formula & space group & case & method & remark & result & expt. \\
\hline
AuSe & C2/m & - & PBEsol & - & enthalpy of formation -0.05 eV per atom & formation enthalpy -7.9 kJ/mol (monoclinic, 298 K) \\
S-Al2CuMg & - & (001) face, 14.1 Å thick & rev-vdW-DF2 & doubtful: it includes the strain energy of another functional's geometry & γ_surf 1.48 J/m^2 & - \\
GePb & F-43m & (110) face, 11.4 Å thick & PBE & doubtful & DOS within ~0.2 eV of E_F 0.235 states/eV per atom & - \\
CsF3In & Fm-3m & - & HSE06@PBE & - & calculated energy band gap 3.48 eV & - \\
A15 AlV3 & - & Pb_{Al} defect, 1 of 8 replaced & r2SCAN+rVV10 & doubtful & DOS within ~0.4 eV of E_F 1.173 states/eV per atom; electron spin polarization in an energy window around E_F -18.84 % & - \\
CdMgTe2 & P3m1 & - & LDA & - & V/N 32.8 Å³/atom & - \\
CdO6Sn5 & Pmm2 & neutral V_{O} defect (site 4 of 4), 24 atoms per supercell & LDA & doubtful: this method may have relaxed the cell to another structure than the given one & DOS within ~0.4 eV of E_F 0.156 states/eV per atom & - \\
beta-NOTa & P2_1/c & Mo_{Ta} defect, 1 of 8 replaced & PBE & doubtful & maximum site-projected spin moment 0.449 μ_B & - \\
ZnSiN2 & R-3m & (11-20) surface, 5.6 Å film & RPBE & - & calculated lowest direct bandgap 1.447 eV & - \\
RuIr & Pmmn & (001) surface, 19.0 Å film & revPBE & - & calculated energy band gap 0.00 eV & - \\
AlB2N3 & Imm2 & (100) surface, 6.8 Å film & LDA & - & electron affinity χ 3.67 eV & - \\
CHfNZr & R3m & (11-20) face, 6.5 Å thick & PBEsol & doubtful & DOS within ~0.2 eV of E_F 0.498 states/eV per atom & - \\
WSSe & Cm & sheet, 2 layers & PET-MAD-S 1.6+D3(BJ) (machine-learned potential) & - & cleavage energy E_cl 0.48 J/m^2 & - \\
TiSSe & - & neutral S vacancy in a sheet, 36-atom cell & PBE & doubtful & E_vac − E_F 5.16 eV & - \\
As2Br2ScV & Pm & sheet, 1L & r²SCAN & - & calculated energy band gap 0.79 eV & - \\
Ag2Ge2Sr & I4/mmm & Ba_{Sr} defect, 1 of 5 replaced & MS2 & - & DOS within ~0.4 eV of E_F 0.329 states/eV per atom & - \\
GeSi2 & I-4m2 & - & r²SCAN & - & V/N 20.9 Å³/atom & - \\
zinc-blende BiGa & - & - & PBE & - & DOS within ~0.2 eV of E_F 0.126 states/eV per atom & - \\
Cd6S3SeTe2 & P31m & - & PET-OMat-S (machine-learned potential) & - & polycrystalline transverse sound velocity 1.674 km/s; Debye temperature (elastic) 180.4 K & - \\
InN3ScY & P3m1 & Zr_{Sc} defect, 1 of 4 replaced & PBEsol & - & ΔE_sub 0.20 eV & - \\
Bi3Fe3S8 & R-3m & - & HSE06 & - & maximum site-projected spin moment 3.742 μ_B & - \\
N3Nb2Ta & R32 & (10-10) face, 8.8 Å thick & rev-vdW-DF2 & doubtful: it includes the strain energy of another functional's geometry & γ_surf 3.38 J/m^2 & - \\
Ag & - & Au_{Ag} defect, 1 of 27 replaced & r2SCAN+rVV10 & doubtful & DOS within ~0.4 eV of E_F 0.268 states/eV per atom & - \\
CdF6Sn & R-3 & Sb_{Sn} defect, 1 of 4 replaced & PBE & - & net μ_spin per cell 0.926 μ_B; maximum site-projected spin moment 0.239 μ_B & - \\